ωB97M-V//r2SCAN+rVV10 gives atomic O adsorbed on bare tetragonal SrTiO3(001), SrO-ended (adsorbate density 0.83 nm^-2) (remark: not checked against measurements; the real surface's reconstruction is left out) an adsorbate binding energy E$_b$ (more negative = stronger binding) of -2.90 eV and an adsorption energy relative to ½ O$_2$ of -0.22 eV. rev-vdW-DF2//r2SCAN+rVV10 predicts that the reaction HfCl4 → HfCl3* + Cl* at a full inhibitor layer of butylphosphonic acid (bound by BuPO3H2 → PC4H10O3* + ½ H2; 5.9 per nm²), less one molecule per cell, on clean (110) surface of molybdenum (1.54 nm² supercell) (remark: not checked against measurements; the reference layer relaxed to a lower form) has a ΔE$_{rxn}$ (separated reactants → adsorbed products) of 1.46 eV. r2SCAN+rVV10 in VASP predicts that trimethylaluminum (TMA) adsorbed on clean Ta(110) (not dissociated, surface concentration 0.81E14 cm-2) (remark: this method missed its lab check; at best metastable, as a reacted form is lower in r2SCAN+rVV10) has an adsorption energy relative to ½ Al2Me6 of -1.59 eV. DFT-HSE06 gives monoclinic ZrO$_2$ of space group P21/c doped with La (12.5% of cation sites) and Si (6.25% of cation sites), compensated by vacancies on 3.12% of O sites (zero stress, one Zr$_{26}$La$_4$Si$_2$O$_{62}$ special quasirandom structure (SQS)) an average low-frequency dielectric constant at constant strain of 21.6, a lowest principal static κ at fixed strain of 18.6, an ε$_2$^S (static, ε$_1$^S ≤ ε$_2$^S ≤ ε$_3$^S, principal values) of 21.7 and a largest eigenvalue of the static dielectric tensor at fixed strain of 24.6. optB88-vdW//r2SCAN+rVV10 predicts that a full inhibitor layer of hexafluoroacetylacetone (enol) (bound by Hhfac + NH2* → C5HO2F6* + NH3) on amorphous Si$_3$N$_4$, surface groups: 4.3 NH$_2$/nm² + 4.3 NH/nm² (1.16 nm² supercell, coverage of 1.7 molecules/nm²) (remark: r2SCAN+rVV10 missed its lab check on layers' densities and losses; one patch of a glass that a learned potential made; the slab has a lower form) has a layer-averaged reaction energy per molecule of -0.84 eV and a reaction energy for refilling the vacancy left by the most weakly bound molecule of -0.87 eV. r2SCAN on r2SCAN+rVV10 geometries predicts that an F atom (bonded to 2 Hf of the surface) of reacted ClF3 (split into ClF (with no bond to the surface) and 2 × F (on Hf)) on OH-terminated amorphous HfO$_2$ (6.7 OH nm⁻²) (0.84 nm⁻² coverage) (remark: one small patch, and a learned potential made the glass; other products may be lower) has a Bader charge on F in the ground state of -0.77 e, an atoms-in-molecules (AIM) charge on F with the core vacancy present and its charge counted of -0.03 e and a screening electrons gained by the adsorbate with the core hole (Bader count, which overstates charge transfer) of 0.24. ωB97M-V without VV10//ωB97X-D3(BJ) gives gaseous RuCp2 (name: bis(cyclopentadienyl)ruthenium) a total dipole moment of 0.00 D and a mean electronic polarisability at zero frequency of 19.5 Å³. DD-RSH-CAM predicts that a substitutional Mg impurity ($\mathrm{Mg_{Ge}}$) in Ge (remark: a further charge may be stable; this method missed its lab check) has a maximum stable charge state, q$_{max}$ of 0.00 e.